Calculated properties

PtSbTe [P213] by Meep, on r²SCAN+rVV10 → extinction ratio of the wire-grid polariser at a wavelength of 193 nm 16.9 dB, TM transmittance of the wire-grid polarizer at 193 nm 29 %
Zr4Zn2O(103) [P4/mmm] by DFT-r2SCAN → surface energy γ 1.7 J m-2
CuGaAl4Se8 [P-42m] by DFT-r2SCAN → volume per atom 24 Å^3/atom
HfMoN2(20-21) [P-6m2] by DFT-r2SCAN → surface energy γ 2.1 J m-2